MACE-MPA-0 (machine-learned potential) run on BiAuOSe in Cmme, at the lattice parameters of YAuOSe finished: lowest zone-center optical phonon frequency (negative if imaginary) = 24.78 cm^-1
PBEsol run on Nb₂Pd₂LiAg in Amm2 finished: DOS within ~0.2 eV of E_F = 0.745 states/eV per atom
r2SCAN run on Mo₃N in P6₃22 finished: DOS within ~0.2 eV of E_F = 0.643 states/eV per atom
PBEsol run on calcium zinc oxysulfide in P6₃mc, +1.5% strain along the [11-20] axis, no transverse cell relaxation finished: ΔE vs. the undeformed cell = 1.577 meV per atom, uniaxial tensile stress (negative in compression) = 1.965 GPa
PBEsol run on Ba₄Zn₂SbAsBi₂ in Cm finished: lowest zone-center optical phonon frequency (negative if imaginary) = 36.36 cm^-1
r2SCAN run on InCrO₂ in R-3m, ε_biax = +0.5% in the (11-20) plane (remark: without LO-TO splitting) finished: highest optical phonon frequency at Γ = 603 cm^-1
PBEsol run on Pt₃Ag₂ in P-3m1 finished: basal-plane ρ_e-ph at 300 K = 7.032 μΩ·cm, ρ_ph(300 K) along c = 14.05 μΩ·cm, electron-phonon coupling constant λ = 0.288, mean free path of electrons at 300 K = 9.712 nm
PET-OMat-S (machine-learned potential) run on W₃Cr₅ in P4/mmm finished: B_0 = 253 GPa